Simulation summary

m-HfO2, Ni interstitial defect (Ni_i), charge +1, spin 1/2, about Ci symmetry, nucleus: Ni with 4 O at 1.98 to 1.99 Å and 2 Hf at 2.47 to 2.48 Å, part of the defect and with the most spin; hybrid DFT (HSE06) (remark: transition-metal guests' couplings missed their lab check; the orbital term is left out, and may be large); axial ⁶¹Ni hyperfine coupling b (A∥ = a + 2b) 85.5 MHz